Computed values

Within PBEsol, Ru₄PtGa₅ in #123 is found to have a calculated band gap of 0.00 eV.

Within PBEsol, Fe₂Au₃Ge in #194 is found to have a calculated band gap of 0.00 eV.

MnAl₂Ge in #63 (ferromagnetically ordered) was studied in MS1, where its calculated band gap equals 0.00 eV.

C₄H₁₂Si in #62 (at a pressure of 6 GPa) was studied in HSE06+D3, where its calculated band gap equals 8.02 eV.